First-principles data

Crystal & Symmetry & Method & Bulk modulus [GPa] \\
\hline
La$_{2}$Sn$_{5}$ & #65 & r²SCAN & 55 \\
Sr3AlAs3 & Cmce & GGA-PBEsol & 46 \\
CuHg$_{2}$AlSe$_{4}$ & #82 & r²SCAN & 59 \\
NaLuTi2O6 & Pmc21 & r²SCAN & 165 \\
Ho$_{5}$CoSb$_{2}$ & #62 & r2SCAN+rVV10 & 67 \\
Ti$_{2}$Ni & #227 & r²SCAN & 151 \\
K2CdTe2 & Ibam & r2SCAN+rVV10 & 19 \\
Cu$_{2}$ZnSiTe$_{2}$S$_{2}$ & #42 & r²SCAN & 67 \\
CaNiSi & #14 & r²SCAN & 59 \\
Sc$_{5}$Mo$_{2}$ & #139 & r²SCAN & 79 \\
ScZrP & #62 & r²SCAN & 122 \\
PrPt$_{4}$In & #216 & r²SCAN & 167 \\
Y2PS & R-3m & r²SCAN & 92 \\
Ba2ZrSe2S2 & I4/mmm & r2SCAN+rVV10 & 59 \\
Er$_{3}$OS$_{2}$F$_{3}$ & #9 & r²SCAN & 122 \\
Ba$_{3}$Fe$_{2}$O$_{6}$ & #139 & r2SCAN+U & 105 \\
Y$_{2}$Ge & #189 & r²SCAN & 69 \\
Sc$_{2}$OsAl & #123 & r²SCAN & 118 \\
Ag$_{3}$Tl$_{3}$P$_{2}$ & #166 & r2SCAN+rVV10 & 40 \\
ZnTa$_{2}$N$_{4}$ & #227 & r²SCAN & 223 \\
Rb$_{2}$ZnSnSe$_{4}$ & #121 & r²SCAN & 23 \\
Hf$_{2}$GeP & #194 & r²SCAN & 133 \\
HfZrO$_{4}$ & #115 & r²SCAN & 195 \\
Ti$_{3}$GeN & #63 & r2SCAN+rVV10 & 184 \\